DFT (LDA) run on Ti₃AlCN MAX phase in P-3m1, No. 164, neutral N-site vacancy, calculated in a cell of 48 atoms finished: mean density of states in a window of roughly ±0.4 eV centred on E_F = 0.442 states/eV per atom
r²SCAN+SOC run on SrAg6As2 in P4/mmm, neutral Sr vacancy, 36-atom cell finished: mean density of states in a window of roughly ±0.4 eV centred on E_F = 0.321 states/eV per atom
DFT-PBEsol run on ordered W₀.₇₅Mo₀.₂₅ in P4/mmm, No. 123, neutral H interstitial defect, calculated in a cell of 32 atoms finished: mean density of states in a window of roughly ±0.4 eV centred on E_F = 0.534 states/eV per atom
DFT-HSE06 run on SrAl in Cmcm, No. 63, neutral O interstitial defect, calculated in a cell of 32 atoms finished: mean density of states in a window of roughly ±0.4 eV centred on E_F = 0.549 states/eV per atom
DFT-r2SCAN run on ZrCuSn in P31m, No. 157, neutral Zr on the Sn site (6-fold site), calculated in a cell of 27 atoms finished: mean density of states in a window of roughly ±0.4 eV centred on E_F = 0.539 states/eV per atom
DFT-r2SCAN run on Ba₃LaSn₂O₉ in P-3m1, No. 164, neutral O-site vacancy (6-fold site), calculated in a cell of 30 atoms finished: mean density of states in a window of roughly ±0.4 eV centred on E_F = 0.000 states/eV per atom
DFT-HSE06 run on NbRhPtCu in I-4m2, No. 119, Pd substitutional on Rh, sublattice concentration 1/8 finished: mean density of states in a window of roughly ±0.4 eV centred on E_F = 0.321 states/eV per atom
DFT-PBEsol run on Mn₃Fe₅ in R-3m, No. 166, Cu substitutional on Fe (site 3 of 3), 20% Cu substitution finished: mean density of states in a window of roughly ±0.4 eV centred on E_F = 1.389 states/eV per atom, spin polarization near the Fermi level = 2.45 %, total spin magnetic moment of the cell = 3.212 Bohr magnetons, largest on-site spin moment = 1.572 Bohr magnetons
r²SCAN+rVV10 run on FeCo₄Pd₆Cu in Pmm2, No. 25 finished: mean density of states in a window of roughly ±0.4 eV centred on E_F = 0.731 states/eV per atom, spin polarization near the Fermi level = -63.20 %, largest on-site spin moment = 3.365 Bohr magnetons
DFT-r2SCAN run on Zr₂Ti₃VC₆ in P4/mmm, No. 123, Nb substitutional on Ti (site 2 of 2), sublattice concentration 1/12 finished: mean density of states in a window of roughly ±0.4 eV centred on E_F = 0.271 states/eV per atom
DFT-HSE06 run on Sc₂Pd₃Al in P-3m1, No. 164 finished: mean density of states in a window of roughly ±0.4 eV centred on E_F = 0.428 states/eV per atom
DFT (LDA) run on MgGa3 in I4/mmm finished: mean density of states in a window of roughly ±0.4 eV centred on E_F = 0.338 states/eV per atom